DFT results

Crystal; Space group; Theory; Result
IrRuLaBa3O9; P63mc; DFT (r2SCAN); sizes of spin moments (with spin-orbit coupling, Ru) 1.16 μB
UHI2; R3m; r2SCAN+rVV10; sizes of spin moments (with spin-orbit coupling, U) 2.24 μB